We ran RPA, on RPBE's structures on the (101) facet of Pd₆ZrLi (space group P4/mmm) and found that its RPA adsorption energy of H is -0.67 eV, its ΔE_ads of CO at the RPA level is -1.55 eV and its adsorption energy difference (H minus CO) in the random phase approximation is 0.88 eV.
We ran RPA, on RPBE's structures on the (001) facet of Rh₂V₃ (space group I4/mmm) and found that its RPA adsorption energy of H is -0.25 eV, its ΔE_ads of CO at the RPA level is -1.22 eV and its adsorption energy difference (H minus CO) in the random phase approximation is 0.96 eV.
When the (0001) facet of AlCo₂Ge₂ (space group P-3m1) (sites: 1) is calculated with RPA, on RPBE's structures, the RPA adsorption energy of H is 0.13 eV.
When the (001) facet of PbPd₉Ti₂ (space group P4/mmm) is calculated with RPA, on RPBE's structures, the RPA adsorption energy of H is -0.49 eV.
When the (112) facet of GaPd₂La₂ (space group Immm) (sites: 1) is calculated with RPA, on RPBE's structures, the RPA adsorption energy of H is -0.37 eV, the ΔE_ads of CO at the RPA level is -0.76 eV and the adsorption energy difference (H minus CO) in the random phase approximation is 0.39 eV.
We ran the study of adsorption in the RPA (on RPBE's orbitals and r2SCAN's structures) on the (11-20) facet of InZnAsTe (space group R3m) (sites: 1) and found that its RPA adsorption energy of H is 0.63 eV.
We ran RPA, on RPBE's structures on the (0001) facet of Sn₃Pd₂ (space group P6₃/mmc) and found that its RPA adsorption energy of H is 0.37 eV.
When the (001) facet of Rh₂YGe₂ (space group I4/mmm) (sites: 1) is calculated with RPA, on RPBE's structures, the RPA adsorption energy of H is -0.10 eV, the ΔE_ads of CO at the RPA level is -0.70 eV and the adsorption energy difference (H minus CO) in the random phase approximation is 0.59 eV.
We ran RPA, on RPBE's structures on the (001) surface of Ta2Ru3Pd3 (space group Pmmm) and found that its RPA adsorption energy of H is -0.63 eV, its ΔE_ads of CO at the RPA level is -1.66 eV and its adsorption energy difference (H minus CO) in the random phase approximation is 1.03 eV.
When the (010) facet of Mg₇Tm (space group Cmcm) (sites: 1) is calculated with RPA, on RPBE's structures, the RPA adsorption energy of H is -0.20 eV.
We ran RPA, on RPBE's structures on the (110) facet of B2 GaRh (space group Pm-3m) (sites: 1) and found that its RPA adsorption energy of H is -0.19 eV, its RPA adsorption energy of S is -1.06 eV and its RPA adsorption energy of H relative to that of S is 0.87 eV.
We ran RPA, on RPBE's structures on the (110) facet of iridium(IV) oxide (IrO₂) (space group P4₂/mnm) (sites: 1) and found that its RPA adsorption energy of H is -1.31 eV.
When the (010) surface of Sr3Ru2O7 (space group Ccce) (sites: 1) is calculated with RPA, on RPBE's structures, the RPA adsorption energy of H is 0.31 eV.